We ran PBEsol on HSE06 geometries on a Va_Ge center in zincblende SiGe (an ordered alloy, charge -1, spin 1/2, about Cs symmetry, nucleus: Si with 3 Ge at 2.42 to 2.46 Å, with the most spin) (remark: a lower, rearranged state exists; the state is in doubt; the ground state is unsure) and found that its net spin on the atom (in its Voronoi cell) is 0.204 electrons.

We ran DD-PBE0 on HSE06 geometries on a Va_P-Va_Ga pair in zincblende GaP [F-43m] (charge -1, spin 1/2, about Cs symmetry, nucleus: Ga with 4 P at 2.36 to 2.38 Å, 3.71 Å from the atom with the most spin, mean of 2 alike) (remark: this charge is never the stable one) and found that its net spin on the atom (in its Voronoi cell) is 0.008 electrons.

When P on Si's site in β-Si3N4 [P63/m] (charge 0, spin 1/2, about C1 symmetry, nucleus: Si with 4 N at 1.72 to 1.74 Å, 3.13 Å from the atom with the most spin) is calculated with DD-PBE0 on HSE06 geometries (remark: this charge is never the stable one), the net spin on the atom (in its Voronoi cell) is 0.029 electrons.

We ran DD-PBE0 on HSE06 geometries on a Mg_Si-B_Si pair in α-quartz SiO₂ [P3₂21] (charge 0, spin 1/2, about C1 symmetry, nucleus: Si with 4 O at 1.59 to 1.72 Å, 2.43 Å from the atom with the most spin) and found that its net spin on the atom (in its Voronoi cell) is 0.001 electrons.

When a Hᵢ-C_O pair in monoclinic HfO₂ (charge 0, spin 1/2, on the O site with 3 Hf at a mean 2.08 Å, about C1 symmetry, nucleus: Hf with 6 O at 2.03 to 2.27 Å and 1 C at 2.30 Å, 2.3 Å from the atom with the most spin) is calculated with PBEsol on HSE06 geometries (remark: this charge is never the stable one), the net spin on the atom (in its Voronoi cell) is 0.042 electrons.

When an In_Si-Ga_Si pair in diamond cubic Si [Fd-3m] (charge -1, spin 1/2, about C3v symmetry, nucleus: Si with 4 Si at 2.35 to 2.36 Å, 7.94 Å from the atom with the most spin, mean of 3 alike) is calculated with PBEsol on HSE06 geometries, the net spin on the atom (in its Voronoi cell) is 0.012 electrons.

When a Cu_Ti center in tetragonal SrTiO₃ [I4/mcm] (charge -1, spin 1, about C1 symmetry, nucleus: Ti with 6 O at 1.87 to 2.04 Å, 3.85 Å from the atom with the most spin, mean of 3 alike) is calculated with HSE06 (remark: some of the distortion may be the host's own), the net spin on the atom (in its Voronoi cell) is 0.013 electrons, the net s spin on the atom (in its PAW sphere) is 0.003 electrons, the net p spin on the atom (in its PAW sphere) is 0.005 electrons and the net d spin on the atom (in its PAW sphere) is 0.012 electrons.

We ran r2SCAN on HSE06 geometries on an Oᵢ-Cᵢ pair in 4H-SiC (4H polytype, charge +1, spin 1/2, about Cs symmetry, nucleus: C with 1 C at 1.44 Å and 3 Si at 1.85 to 1.92 Å, 1.44 Å from the atom with the most spin) and found that its net spin on the atom (in its Voronoi cell) is 0.063 electrons.

We ran PBEsol on HSE06 geometries on interstitial Cu in alpha-Al2O3 [R-3c] (charge +3, spin 1, about S6 symmetry, nucleus: Cu with 6 O at 1.92 Å, part of the defect and with the most spin) and found that its net spin on the atom (in its Voronoi cell) is 0.868 electrons.

We ran r2SCAN on HSE06 geometries on Mn on Ga's site in InGaZnO4 [P2/m] (Ga and Zn ordered in rows, charge +1, spin 3/2, about Cs symmetry, nucleus: In with 6 O at 2.13 to 2.26 Å, 3.62 Å from the atom with the most spin, mean of 2 alike) and found that its net spin on the atom (in its Voronoi cell) is 0.003 electrons.

When a Ti_C center in C [Fd-3m] (charge -1, spin 1/2, about D2d symmetry, nucleus: Ti with 12 C at 1.85 to 2.58 Å, part of the defect and with the most spin) is calculated with DD-PBE0 on HSE06 geometries, the net spin on the atom (in its Voronoi cell) is 0.708 electrons.

When a Va_O center in hexagonal La₂O₃ [P-3m1] (charge +1, spin 1/2, on the O site with 6 La at a mean 2.73 Å, about D3d symmetry, nucleus: La with 6 O at 2.30 to 2.72 Å, with the most spin, mean of 6 alike) is calculated with PBEsol on HSE06 geometries, the net spin on the atom (in its Voronoi cell) is 0.121 electrons.

When a Va_O-Va_O pair in monoclinic ZrO₂ (charge -1, spin 1/2, on the O site with 4 Zr at a mean 2.21 Å and the O site with 4 Zr at a mean 2.21 Å, about Ci symmetry, nucleus: Zr with 7 O at 2.03 to 2.29 Å, 3.93 Å from the atom with the most spin, mean of 2 alike) is calculated with DD-PBE0 on HSE06 geometries, the net spin on the atom (in its Voronoi cell) is 0.002 electrons.

We ran DD-PBE0 on HSE06 geometries on a Mg_Al center in 2H-AlN (charge 0, spin 1/2, about C3v symmetry, nucleus: Al with 4 N at 1.84 to 1.91 Å, 3.78 Å from the atom with the most spin, mean of 6 alike) and found that its net spin on the atom (in its Voronoi cell) is -0.001 electrons.

When a Cu_Ti center in rutile TiO₂ [P4₂/mnm] (charge -2, spin 1/2, about C2h symmetry, nucleus: Cu with 6 O at 1.97 to 2.10 Å, part of the defect and with the most spin) is calculated with DD-PBE0 on HSE06 geometries, the net spin on the atom (in its Voronoi cell) is 0.710 electrons.

When a Pᵢ center in cubic InP [F-43m] (charge +2, spin 1/2, about C3v symmetry, nucleus: In with 4 P at 2.55 to 2.57 Å, 5.76 Å from the atom with the most spin) is calculated with HSE06 (remark: this charge is never the stable one), the net spin on the atom (in its Voronoi cell) is 0.011 electrons, the net s spin on the atom (in its PAW sphere) is 0.002 electrons and the net p spin on the atom (in its PAW sphere) is 0.010 electrons.

When a P_Ga center in zincblende GaAs [F-43m] (charge +1, spin 1/2, about C3v symmetry, nucleus: Ga with 4 As at 2.45 to 2.46 Å, 6.16 Å from the atom with the most spin, mean of 6 alike) is calculated with r2SCAN on HSE06 geometries, the net spin on the atom (in its Voronoi cell) is 0.008 electrons.

We ran PBEsol on HSE06 geometries on a Va_O center in ZrSiO₄ [I4₁/amd] (charge -1, spin 1/2, about Cs symmetry, nucleus: Zr with 7 O at 2.11 to 2.29 Å, 3.56 Å from the atom with the most spin) and found that its net spin on the atom (in its Voronoi cell) is 0.067 electrons.

When an Au_Zn center in wurtzite ZnO (charge 0, spin 1/2, about Cs symmetry, nucleus: Au with 3 O at 2.04 to 2.25 Å, part of the defect and with the most spin) is calculated with PBEsol on HSE06 geometries, the net spin on the atom (in its Voronoi cell) is 0.335 electrons.

When a Cu_Si center in Si₂N₂O [Cmc2₁] (charge -1, spin 1, about C1 symmetry, nucleus: Si with 1 O at 1.64 Å and 3 N at 1.69 to 1.74 Å, 3.08 Å from the atom with the most spin) is calculated with r2SCAN on HSE06 geometries, the net spin on the atom (in its Voronoi cell) is 0.009 electrons.

When a Va_O-Al_Sn pair in rutile SnO₂ (charge +2, spin 1/2, about Cs symmetry, nucleus: Sn with 6 O at 2.02 to 2.24 Å, 2.24 Å from the atom with the most spin) is calculated with HSE06, the net spin on the atom (in its Voronoi cell) is -0.006 electrons, the net s spin on the atom (in its PAW sphere) is -0.003 electrons, the net p spin on the atom (in its PAW sphere) is -0.005 electrons, the net d spin on the atom (in its PAW sphere) is -0.003 electrons and the net f spin on the atom (in its PAW sphere) is 0.001 electrons.